PdAu2 (Cmcm) | anisotropic Eliashberg theory in PBEsol | anisotropic Eliashberg T$_{c}$: 0.0 K
Ca$_{2}$Mg$_{2}$Zn (I4/mmm) | GGA-PBEsol | average volume per atom: 25.8 A^3/atom